DFT results

[HSE06 hybrid DFT] K2LiScI3Br3 in Cm (remark: doubtful: it includes the strain energy of another functional's geometry): mixing enthalpy with respect to I4/m K2LiScBr6 and I4/m K2LiScI6 = 2.550 meV per atom